Crystal & Case & Method & Remark & ¹¹⁵In NQCC (C_Q) [MHz] \\
\hline
low-density amorphous InGaZnO4 (5.53 g/cm³) & In atom (bonded to 5 O; 3.54 Å from the defect) at an O vacancy holding one H (charge -1; as H on metal; the missing O was bonded to 1 In and 2 Ga; nearest metals Ga at 1.6 Å, In at 2.1 Å, Ga at 2.5 Å, Zn at 3.4 Å and In at 3.5 Å) & LAK on r2SCAN geometries & such values missed their lab check, which had only other elements; a learned potential made the glass; metals trap two of the electrons, and in HSE06 such forms are almost never as stable as charge +1; includes a lasting rearrangement of the glass & -135 \\
amorphous In2O3 & In atom (bonded to 5 O; 3.94 Å from the defect) at interstitial H (charge -1; as H on metal; nearest metals In at 1.8 Å, In at 2.0 Å, In at 2.5 Å, In at 3.3 Å and In at 3.7 Å) & HSE06 on r2SCAN geometries & such values missed their lab check, which had only other elements; a learned potential made the glass; usually not the lowest form at this charge; the sign means little, as η is near 1 & 180 \\
amorphous multicomponent oxide with In, Ga and Zn cations in a mole ratio of 10:1:1 & In atom (bonded to 4 O and 1 H; to 5 O without the defect; 2.23 Å from the defect) at an O vacancy holding two H (charge +2; as one H on metal and a hydroxyl; the missing O was bonded to 2 In, 1 Ga and 1 Zn; nearest metals In at 2.1 Å, Zn at 2.2 Å, In at 2.2 Å, Ga at 2.4 Å and Ga at 3.7 Å) & HSE06 on r2SCAN geometries & such values missed their lab check, which had only other elements; a learned potential made the glass & 283 \\
amorphous In-Ga-Zn oxide (In:Ga:Zn = 5:1:3) & In atom (bonded to 6 O; 3.06 Å from the defect) at interstitial H (charge +1; as a hydroxyl; nearest metals Zn at 2.4 Å, In at 2.5 Å, In at 2.8 Å, In at 3.0 Å and In at 3.1 Å) & HSE06 on r2SCAN geometries & such values missed their lab check, which had only other elements; a learned potential made the glass & -342 \\